Computed values

Task: estimate the sX-LDA result for the (010) surface of HfGeO4 (P21212) (10.0 Å film).
Answer: calculated smallest direct gap 4.511 eV

Task: estimate the DFT-r2SCAN result for ScCu₂Al₃ (P6/mmm, No. 191).
Answer: volume 15.6 Å³ per atom

Q: What does DFT-r2SCAN give for the Fe₆Pt₅Ni(001) surface (Immm, No. 71) (thickness t = 16.9 Å)?
A: The mean distance to the nearest neighbour is 2.601 Å, the distance between the film's outermost nuclei is 15.27 Å and the shortest distance between two atoms is 2.548 Å.

Q: What does DFT-r2SCAN give for a scandium substitutional on indium in 3R-silver indium oxide (sublattice concentration 1/7)?
A: The lattice constant a is 3.274 Å, the lattice constant c is 18.91 Å, the mean distance from the doped site to its 6 nearest neighbours is 2.129 Å and the change in volume per atom is -0.828 %.